| Compound | Symmetry | Theory | Result |
|---|---|---|---|
| CrNi6Ir | I4/mmm | r²SCAN + spin-orbit coupling | mL(Ir) with spins along the c direction 0.113 Bohr magnetons; local orbital moment on Cr for spin quantisation along the a axis 0.014 Bohr magnetons; local orbital moment on Ir for spin quantisation along the a axis 0.115 Bohr magnetons |
| Fe8Ir | I4/mmm | r²SCAN + spin-orbit coupling | mL(Ir) with spins along the c direction 0.051 Bohr magnetons; local orbital moment on Ir for spin quantisation along the a axis 0.056 Bohr magnetons |